Relaxed structures from a DFT study of these cases:
- H2 adsorbed on amorphous WO3 with 4.1 OH per nm² (a model of tungsten's native oxide), carrying the product of O-H* + MoCp2H2 → O-MoH2(C5H5)* + CpH
- the reaction MoH2(C5H5)* + H2 → MoH3(C5H5)* + H* (with that H on an atom that held the fragment) on amorphous WO3 with 4.1 OH per nm² (a model of tungsten's native oxide), carrying the product of O-H* + MoCp2H2 → O-MoH2(C5H5)* + CpH
- the reaction MoH2(C5H5)* + H2 → MoH3* + CpH on amorphous WO3 with 4.1 OH per nm² (a model of tungsten's native oxide), carrying the product of O-H* + MoCp2H2 → O-MoH2(C5H5)* + CpH

They can include metastable forms and reference structures, such as a clean host or a free molecule. Learned potentials proposed many of the starting structures, and made any amorphous part.

A slab (H8MoO75W24), relaxed in r2SCAN+rVV10 with the first 41 atoms held:
108
Lattice="13 0 0 -6.5 11.2583 0 0 0 30" pbc="T T F"
O 9.265 6.312 6
O 4.03 7.802 6.834
O 5.082 1.396 6.901
O 6.802 7.093 6.996
W 8.525 6.497 7.505
O 9.619 2.319 7.848
W 5.19 7.299 7.954
O -4.59 11.031 8.09
O 8.461 4.839 8.161
O -3.351 7.589 8.39
W 5.209 1.922 8.495
O -0.436 8.037 8.542
O 4.078 3.421 8.591
O 6.772 2.964 8.651
O 0 2.267 8.779
O 4.562 5.848 8.786
O 1.914 5.646 9.039
W 8.707 3.062 9.056
O 5.324 8.605 9.173
O 6.236 0.538 9.312
O -2.498 9.728 9.434
O 3.776 1.086 9.534
O 7.17 6.813 9.628
W -1.751 8.041 9.59
W 3.144 4.679 9.686
W -3.952 10.958 9.659
O -5.116 9.355 10.006
O -2.032 6.262 10.066
O 8.383 1.628 10.191
O 9.856 3.882 10.182
O 2.038 3.284 10.321
W 0.402 2.379 10.408
O 1.269 0.734 10.642
W 6.707 8.163 10.662
O -0.513 4.042 10.75
W 7.045 0.512 11.014
O 11.819 1.503 11.228
O 2.555 7.682 11.188
O 1.342 10.29 11.179
O 3.686 5.254 11.292
O -0.996 8.367 11.286
W -1.933 4.968 11.42
O 5.747 9.823 11.445
O 5.257 7.285 11.635
O 5.374 0.245 11.755
O -3.479 10.415 11.775
O 9.263 5.663 12.009
O 7.723 7.797 12.175
W 11.617 0.006 12.254
W 3.589 7.003 12.332
O 7.303 1.668 12.538
O -1.014 6.091 12.462
O 3.174 1.689 12.722
O 3.457 10.968 12.736
O 10.635 3.68 12.871
W 3.872 0.156 12.969
O 0.58 3.015 13.133
W -0.734 8.164 13.182
W 8.741 6.725 13.359
O -2.761 7.687 13.359
O 0.984 8.642 13.385
O 2.479 5.979 13.582
O 3.6 8.392 13.601
O 12.527 0.188 13.743
O -1.388 9.707 13.657
O 7.194 5.684 13.914
O 5.312 0.923 14.223
O 4.737 5.883 14.288
W 6.959 1.605 14.376
W 2.489 9.706 14.446
O 1.42 11.248 14.4
O 8.573 2.847 14.494
O -3.702 10.835 14.527
O 6.103 3.349 14.572
W 10.181 3.65 14.628
O 9.631 5.468 14.633
W 0.67 3.361 14.813
O -0.663 7.169 14.845
O 8.111 8.113 14.791
O 2.563 3.577 15.044
H -1.458 6.63 14.993
O 10.821 1.908 15.138
O -0.986 4.154 15.091
W 6.151 5.03 15.31
W 3.092 5.396 15.265
O 3.97 10.53 15.34
H 0.452 5.97 15.454
O 1.077 5.224 15.645
W -4.645 9.695 15.584
O 0.356 1.84 15.711
W 11.792 0.479 15.859
O 1.855 9.028 15.891
O 6.753 10.406 16.069
O 7.047 1.452 16.32
O 4.486 4.78 16.328
H 2.319 7.632 16.34
O 2.916 6.831 16.372
O 7.07 6.163 16.462
O 9.803 4.05 16.734
H 7.529 0.751 16.769
H 6.913 2.924 16.877
O 6.884 3.918 16.895
O -3.747 9.402 16.999
Mo 8.522 5.07 17.303
H -3.649 6.651 17.427
O 11.458 0.663 17.507
H 9.366 6.28 18.292
H 8.231 4.643 18.891
